First-principles data

PBE predicts that wurtzite CdSe (-1.2% isotropic strain within the (0001) plane) has a lattice parameter along the a axis of 4.335 Å, a lattice constant c of 7.234 Å, a mass density of 5.400 g cm⁻³, an average distance from each atom to its closest neighbor of 2.671 Å, a minimum first-shell distance around Cd of 2.671 Å and a longest center-to-vertex distance in the Cd coordination polyhedron of 2.685 Å. Experimentally, unstrained CdSe (P63mc) has a = 6.05 Å. Experimentally, unstrained CdSe (hexagonal, P63mc) has a density of 5.655 g/cm³ (single crystal, 298 K).
LDA gives rock-salt NaCl a static dielectric constant of 5.4. As measured, NaCl (Fm-3m) has a static permittivity of 5.9 (rocksalt, at 1 kHz).
PBE+D3(BJ) gives Zr3TiS4Se4 (No. 156) an E_form of -1.43 eV per atom.
HSE06@PBE predicts that InGaAl2P4 (No. 6) has a calculated band gap of 2.09 eV.
LDA predicts that Mo (P63/mmc) (at 6 GPa) has a density of states N(E) averaged over approximately E_F ± 0.2 eV of 1.240 states/eV per atom and an average band velocity magnitude at E_F of 5.398 10⁵ m/s.
rev-vdW-DF2 predicts that moschelite (HgI) ([100] axis strained uniaxially by -0.75%) (remark: doubtful) has a hole conductivity effective mass (directional harmonic mean) of 0.540 m_0.
PBEsol gives cubic diamond (C) (+2% isotropic strain within the (001) plane) a wavenumber of the lowest-lying optical phonon at the Brillouin zone centre (negative if imaginary) of 1255 cm-1.
r²SCAN gives Hf3Zr3N4O6 (No. 8) (+1.5% shear deformation between [001] and [100]) a CBM effective mass of 1.17 m_0.